First-principles data

LaFeO3 (lanthanum iron oxide) [Imma], neutral Fe monovacancy, 40-atom cell, μ_i = μ_i(pure element) by DFT-PBEsol (remark: doubtful) => defect formation energy 1.1 eV
Y-Ag compound YAg8 [I4/mmm] by DFT-HSE06 => calculated bandgap 0.0 eV
RuCo4Ni3 [Pmm2], (110) surface, 10.1 Å film by PET-OMat-S (machine-learned potential) => surface energy 2.1 J m⁻²
Mo-Cr-Mn compound Mo2CrMn3 [R-3m] by DFT (LDA) => density of states within about 0.4 eV of the Fermi energy 1.366 states/eV per atom
ordered In0.5Al0.5P0.5Sb0.5 [P3m1], neutral In monovacancy, 36-atom cell, μ_i = μ_i(pure element) by DFT-HSE06 (remark: doubtful: it includes the strain energy of another functional's geometry) => defect formation energy 1.3 eV
AsN2U2 [P-3m1] by DFT-PBEsol => density of states within about 0.4 eV of the Fermi energy 1.699 states/eV per atom, spin polarization near E_F 56.51 %, largest single-site spin moment (m_max) 1.038 μB; vs experiment: ordered moment = 1.3 μB (for U, 4.2 K)
HfS3 (hafnium trisulphide) [P2_1/m], substitutional Te impurity at the Hf site, doped with 25% tellurium by rVV10 (remark: doubtful: the cells may differ in a second way, such as a distortion that only some of them made, so their differences needn't come from the stated change) => calculated largest spacing between adjacent energy levels near the Fermi level 0.878 eV, calculated electronic gap between occupied and empty levels 0.878 eV; vs experiment: undoped HfS3 (ZrSe3 type, P21/m): optical gap = 2.8 eV (optical absorption)
S2Se4Sn3, neutral Sn monovacancy (next to 1 S and 5 Se) in a sheet, 27-atom cell, μ_i = μ_i(pure element) by MACE-MPA-0 (machine-learned potential) => defect formation energy 2.4 eV
U-Ni-Al compound UNi4Al [F-43m], neutral U-on-Ni antisite, periodic cell with 24 atoms by AM05 => density of states within about 0.4 eV of the Fermi energy 1.376 states/eV per atom
TiS (titanium monosulphide) [P6_3/mmc], substitutional Zr impurity at the Ti site, 1/18 substitution by DFT-PBEsol => density of states within about 0.4 eV of the Fermi energy 0.557 states/eV per atom
MgCdHg2Te4 [R3m], (11-20) surface, 6.9 Å film by DFT-r2SCAN => surface energy 0.3 J m⁻²
Bi2FInO4 [C2/m], (010) surface, slab thickness = 6.8 Å by vdW-DF-cx (remark: doubtful: it includes the strain energy of another functional's geometry) => surface energy 1.2 J m⁻²
Ir-In compound IrIn2 [I4/mcm], (100) surface, slab thickness = 12.8 Å by GAM => density of states within about 0.2 eV of the Fermi energy 0.490 states/eV per atom
SrAg2Zn2 [P4/nmm], (100) surface, 4.5 Å film by optB88-vdW (remark: doubtful) => electron work function 3.7 eV
YHf4Ru5 [P4/mmm] by DFT-HSE06 (remark: doubtful: it includes the strain energy of another functional's geometry) => formation energy from the elements -0.9 eV/atom
Hf2GeSb [R3m], Ga substituting for Sb, 1 in 13 by DFT-PBEsol => substitution energy E_sub 1.5 eV
Ir-Pt compound Ir2Pt, film, in (010) orientation,, thickness ~12 Å, Rh replacing the outermost Ir atoms by HSEsol => electron work function 5.6 eV
bcc gold, (311) surface, slab thickness = 9.3 Å by r2SCAN+SOC (remark: doubtful: it includes the strain energy of another functional's geometry) => surface energy 1.0 J m⁻²; vs experiment: Au (fcc, Fm-3m): mean surface energy = 1.4 J/m² (solid surface tension)
V2Au3 [P4/nmm], Cu substituting for Au (site 2 of 3), 1 in 24 by DFT-PBEsol (remark: not the ground state) => substitution energy E_sub 0.3 eV
ordered Hf0.5Zr0.5SnS4 [I-4m2], (100) surface, slab thickness = 4.2 Å by DFT-HSE06 => calculated bandgap 2.4 eV
ordered Mg0.25Cd0.75Se0.75Te0.25 [P3m1], substitutional As impurity at the Se site (site 3 of 3), 1/12 substitution by DFT-PBEsol => substitution energy E_sub 1.8 eV
tantalum vanadium boride TaVB3 [Cmcm], (001) surface, slab thickness = 7.6 Å by DFT-HSE06 => calculated bandgap 0.0 eV
rock-salt lead monoselenide, neutral Se monovacancy, periodic cell with 32 atoms by HSEsol => net magnetic moment of the simulation cell (spin only) 0.000 μB, largest single-site spin moment (m_max) 0.000 μB
ordered Sc4.5Al1.5N [P-3m1], neutral N monovacancy, periodic cell with 28 atoms by DFT-HSE06 => density of states within about 0.4 eV of the Fermi energy 0.721 states/eV per atom